Computed values

With LDA on r2SCAN+rVV10 geometries, we obtain for an unsupported 6-cation-layer slab model of the rutile (P42/mnm) TiO₂ (110) surface (clean surface, 2×1 supercell) (remark: not checked against measurements; these methods wrongly put other TiO2 phases below rutile) an energy relative to the bulk rutile (P42/mnm) phase of 160.4 meV per cation.